HISS predicts that Al on In's site near the interface of amorphous HfO2 on amorphous In2O3 (3.0 Å into the amorphous In2O3 from interface 1) (remark: one site in one model; a metastable level in HSE06; the glass itself may hold the carrier; the same calculation in HSE06 missed its lab check) has a +2/+1 CTL referenced to the VBM of amorphous In2O3 of 2.72 eV.